orthorhombic HfZr₂PtAu₂Al₃ in Amm2 / OFR2 / calculated energy gap: 0.00 eV
Ba2Ir3O8 in C2/m, +1.2% biaxial strain in the (001) plane / r2SCAN (remark: doubtful: the average over energy may be far from the value at the Fermi level itself, and can even change the other way) / density of states within about 0.4 eV of the Fermi energy: 0.449 states/eV per atom